{"compound": "CuNiV2O7", "space_group": "Cc", "method": "r2SCAN+rVV10", "formation energy from the elements [eV atom⁻¹]": -1.98}
{"compound": "Ru6Ta3Mo3Ni4", "space_group": "Fmm2", "method": "r2SCAN meta-GGA", "formation energy from the elements [eV atom⁻¹]": 0.00}
{"compound": "CaCu2Al", "space_group": "P63/mmc", "method": "r2SCAN+D3(BJ)-ATM", "formation energy from the elements [eV atom⁻¹]": -0.26}
{"compound": "Zr3TaN2", "space_group": "Cmcm", "method": "r2SCAN+D3(BJ)-ATM", "formation energy from the elements [eV atom⁻¹]": -1.30}
{"compound": "Cu2SiSeTe2", "space_group": "Cmc21", "method": "GGA-PBEsol", "formation energy from the elements [eV atom⁻¹]": -0.10}
{"compound": "hexagonal copper(I) phosphide", "method": "HSE06 hybrid DFT", "formation energy from the elements [eV atom⁻¹]": -0.12, "measured": "formation enthalpy = -129 kJ/mol (298 K, relative to white phosphorus)"}
{"compound": "Tl2SnFCl5", "space_group": "I4mm", "method": "PET-MAD-S 1.6 (machine-learned potential)", "formation energy from the elements [eV atom⁻¹]": -1.45}
{"compound": "FeNb2S6", "space_group": "C2/m", "system": "sheet, number of layers: 1", "method": "rVV10", "formation energy from the elements [eV atom⁻¹]": -0.83}
{"compound": "NaBaNb2O6", "space_group": "P4/mmm", "method": "HSE06 hybrid DFT", "formation energy from the elements [eV atom⁻¹]": -2.75}
{"compound": "InGeTe3", "space_group": "R-3", "method": "rVV10", "formation energy from the elements [eV atom⁻¹]": -0.16}
{"compound": "Ca3Hg2As4", "space_group": "C2/m", "method": "DFT-LDA", "remark": "doubtful: it includes the strain energy of another functional's geometry", "formation energy from the elements [eV atom⁻¹]": -0.78}
{"compound": "HgAsP", "space_group": "R3m", "method": "MACE-MPA-0+D3(BJ) (machine-learned potential)", "formation energy from the elements [eV atom⁻¹]": 0.10}